Calculated properties

* Ti3TaN (space group Pm-3m), neutral V_Ta center, 40-atom simulation cell, with respect to the elemental phases: WC (remark: doubtful: it includes the strain energy of another functional's geometry) defect formation energy 2.16 eV
* In3Ga4AlAs8 (space group Cm), neutral In interstitial, 32-atom cell, from the pure elements: r²SCAN+SOC (remark: doubtful: it includes the strain energy of another functional's geometry) defect formation energy 3.22 eV